First-principles data

Ag₂HgSnS₂Se₂ in Cm, no. 8 by HSE06 (remark: doubtful) → optical constant k at λ = 589 nm 0.533
Hg₂ZnSeTe₂ in P3m1, no. 156, pressure: 4 GPa by PBEsol (remark: doubtful) → optical constant k at λ = 589 nm 1.305
In7N2P5 in I-4m2 by r²SCAN (remark: doubtful) → optical constant k at λ = 589 nm 0.665
P4Se2S3 in C2/c, on the lattice of As4Se2S3 by r2SCAN+rVV10 (remark: doubtful) → optical constant k at λ = 589 nm 0.695